At the r²SCAN level, Sc3BC3 [Cmcm] shows a calculated band gap of 0.00 eV.
According to r2SCANh, GaSi$_{4}$As [P2$_{1}$2$_{1}$2$_{1}$] has a calculated band gap of 0.45 eV.
At the HSE level, Sr$_{4}$Ga$_{6}$O$_{12}$Te [I$\bar{4}$3m] shows a calculated band gap of 3.15 eV.
According to r²SCAN, Al$_{2}$GeTe [P$\bar{4}$m2] has a calculated band gap of 0.75 eV.